Calculated properties

Crystal, Symmetry, Case, measured, Theory, Computed energy band gap [eV]
NbReS2Se2, "R3m, no. 160", P = 2 GPa, -, PBE+D3(BJ), 0.00
Li2TeO3 (lithium tellurite), "C2/c, no. 15", (001)-plane biaxial strain: -1.2%, -, HSE06@PBE, 4.59
BAl7N8, P3m1, -, -, HSE06@PBE, 5.40
MoSe2 (molybdenum diselenide), -, "2D sheet, +3% equibiaxial in-plane strain", -, DFT (PBE), 1.10
ScBi2FeO6, C2/m, -, -, r2SCAN meta-GGA, 0.00
Mg3CdO4, "Pm-3m, no. 221", -, -, GW (G0W0@PBEsol), 2.85
CaF2 (calcium fluoride), "Pmc21, no. 26", shear strain of +1.12% between the [100] and [010] directions, unstrained CaF2 (Fm-3m): band gap = 12.0 eV (298 K), GW (G0W0@PBE), 10.01
Sn2S3O12, "R-3, no. 148", (0001)-plane biaxial strain: -3%, -, DFT (PBE), 3.05
stannite copper zinc germanium selenide, "I-42m, no. 121", (001)-plane biaxial strain: +3%, unstrained Cu2ZnGeSe4 (phase not stated): band gap = 1.6 eV (direct), LAK, 0.21
PbBi2Te4, -, 2D sheet, -, DFT (PBE), 1.12
Zr3Se5S, -, "sheet, on the lattice of Sn3Se5S", -, HSE03, 1.35
In2GaAl3P6, "P-4m2, no. 115", -, -, DFT (PBE), 1.60
PdAu2Sn, "Fm-3m, no. 225", -, -, SCAN, 0.00
Ti3SiO8, "C2/m, no. 12", (001)-plane biaxial strain: +2%, -, DFT (PBEsol), 1.33
Ga3AlN4, "P-43m, no. 215", -, "Al0.25Ga0.75N (alloy, amorphous): optical gap = 4.1 eV (film, from transmission cutoff near 300 nm, UV-visible transmission)", HSE06@PBE, 3.84
YSc4InN6, "Cm, no. 8", (100)-plane biaxial strain: +2%, -, DFT (PBEsol), 0.34